Calculated properties

BaPt₂S₃ (P4₁2₁2, tetragonal)
functional: a calculation of effective masses (r²SCAN on HSE06's structure, without spin-orbit coupling)
separation ΔE between the top valence band and the next lower band at the hole band edge: 0.14 eV

LiCaP (Pnma)
functional: r2SCAN meta-GGA
separation ΔE between the top valence band and the next lower band at the hole band edge: 0.08 eV

Sr₂Bi₂Te₅ (P-3m1, trigonal)
functional: r2SCAN meta-GGA
separation ΔE between the top valence band and the next lower band at the hole band edge: 0.79 eV

CaSn₄Te₅ (R-3m, rhombohedral)
functional: r2SCAN meta-GGA
separation ΔE between the top valence band and the next lower band at the hole band edge: 0.79 eV